DFT results

compound, space group, case, method, result
trigonal CaO8Zn7(11-20) surface, P3m1, "top layer half a plane of Zn4O2, then O", r2SCAN, Δz of surface Zn (positive away from the slab center) -0.37 Å; Δz of surface O (positive away from the slab center) -0.22 Å
orthorhombic Ca4O10Ti3(001) surface, Pbca, "top layer O, then Ca", r2SCAN, Δz of surface O (positive away from the slab center) -0.02 Å
Heusler Co2TiAl, Fm-3m, "(110) surface, ending in Co2TiAl over Co2TiAl", r2SCAN, Δz of surface Co (positive away from the slab center) -0.09 Å; Δz of surface Ti (positive away from the slab center) -0.03 Å; Δz of surface Al (positive away from the slab center) 0.04 Å
monoclinic BiCaCuS3(100) surface, P2_1/m, "top layer Cu, then S", r2SCAN, Δz of surface Cu (positive away from the slab center) -0.09 Å
triclinic Rb2Cu(H2P2O7)2·2H2O(010) surface, P-1, "top layer half a plane of O, then H", r2SCAN, Δz of surface O (positive away from the slab center) -0.28 Å
monoclinic Ca2FeN2(20-1) surface, C2/m, "top layer Ca, then CaN2", r2SCAN, Δz of surface Ca (positive away from the slab center) 0.06 Å
tetragonal ordered Mg0.25Hg0.25Zn0.5S(001) surface, I-42m, "top layer half a plane of Zn, then 2 S", r2SCAN, Δz of surface Zn (positive away from the slab center) -1.07 Å
orthorhombic InScSe3Zn(010) surface, Cmcm, "top layer half a plane of In, then 2 Se", r2SCAN+rVV10, Δz of surface In (positive away from the slab center) -0.25 Å